Computed values

We ran r2SCAN meta-GGA on RbRu(SO₄)₂ (C2/m) and found that its magnetization M is 0.00 μ_B/atom.

When KV₂O₄(SeO₃) (Pnma) is calculated with r2SCAN+U, the average net Bader charge per K atom is 0.90 e, the average net Bader charge per V atom is 2.24 e, the average net Bader charge per Se atom is 2.13 e and the average net Bader charge per O atom is -1.07 e.

We ran r2SCAN meta-GGA on YCuGe₂ (P2₁/m) and found that its principal component of the electric field gradient at the yttrium site is 1.05 ×10²¹ V/m², its quadrupole asymmetry parameter for yttrium is 0.19, its principal component of the electric field gradient at the copper site is 0.84 ×10²¹ V/m², its quadrupole asymmetry parameter for copper is 0.11, its absolute value of eQV_zz/h at the copper nucleus is 4.48 MHz and its highest NQR transition frequency for Cu is 2.24 MHz.

When MgPt₆Al₅ (C2/m) is calculated with r2SCAN meta-GGA, the real part of the dielectric constant at a wavelength of 633 nm is -7.8 and the ε_2 at 633 nm is 13.

When KCoIrS₃ (P2₁/m) is calculated with r2SCAN shifted to the HSE06 gap, the refractive index extrapolated to infinite wavelength is 2.69, the high-frequency relative permittivity is 7.23, the refractive index n (λ = 589 nm) is 3.15, the Δn(λ → ∞) is 0.629, the refractive-index anisotropy at 589 nm is 1.245 and the direct absorption onset at α = 1 μm⁻¹ is 2.16 eV.

We ran r2SCAN meta-GGA on Zr₃RuN (Cmcm) and found that its principal component of the electric field gradient at the ruthenium site is 7.08 ×10²¹ V/m², its quadrupole asymmetry parameter for ruthenium is 0.79, its absolute value of eQV_zz/h at the ruthenium nucleus is 78.8 MHz, its highest NQR transition frequency for Ru is 21.6 MHz, its principal component of the electric field gradient at the nitrogen site is 0.54 ×10²¹ V/m² and its quadrupole asymmetry parameter for nitrogen is 0.76.

We ran r2SCAN+U on BaLa₇Mn₈O₂₄ (Pm-3m) and found that its μ_0M is 0.76 T and its spin polarization at the Fermi level is 100 %.

We ran r2SCAN meta-GGA on Y₆AgIn (I4/mmm) and found that its B_0 is 51 GPa.

When CaAu4Sn5 (Immm) is calculated with r2SCAN meta-GGA, the formation energy is -0.26 eV/atom.

When CaIn₂Sn₆ (C2/m) is calculated with r2SCAN meta-GGA, the 5p orbital population per Sn atom (occupied states) is 2.5 and the occupied Sn 5p band centre relative to E_F is -3.02 eV.

We ran r2SCAN+rVV10 on KPd₂Bi₂ (C2/m) and found that its interband part of Im ε(ω) at a photon energy of 0.5 eV is 16, its interband part of Im ε(ω) at a photon energy of 0.75 eV is 16, its interband part of Im ε(ω) at a photon energy of 1 eV is 20, its interband part of Im ε(ω) at a photon energy of 1.25 eV is 23, its interband part of Im ε(ω) at a photon energy of 1.5 eV is 16 and its interband part of Im ε(ω) at a photon energy of 2 eV is 14.

We ran r2SCAN+rVV10 on AgNpI6 (C2/m) and found that its principal component of the electric field gradient at the silver site is -0.56 ×10²¹ V/m² and its quadrupole asymmetry parameter for silver is 0.53.

When NaMnScTe3 (Cmcm) is calculated with r2SCAN+rVV10, the size of the spin moment per manganese atom with spin-orbit interaction included is 4.14 Bohr magnetons.

We ran r2SCAN meta-GGA on SmMo₂O₇F (P2/c) and found that its n-type DOS effective mass is 7.1 m₀, its CB effective density of states at 300 K is 4.8e+20 per cm³, its energy distance from the lowest conduction band to the next is 0.08 eV, its effective mass of holes is 3.3 m₀, its effective hole mass for density of states calculations is 6.8 m₀ and its 300 K effective density of valence-band states N_V is 4.5e+20 per cm³.

When ScZr2TiCo2 (Ibam) is calculated with r2SCAN meta-GGA, the 3d orbital population per Co atom (occupied states) is 7.9 and the occupied Co 3d band centre relative to E_F is -1.80 eV.

We ran r2SCAN+rVV10 on K₃Ce₂AcS₆ (C2/m) and found that its average electron effective mass is 8.60 m₀.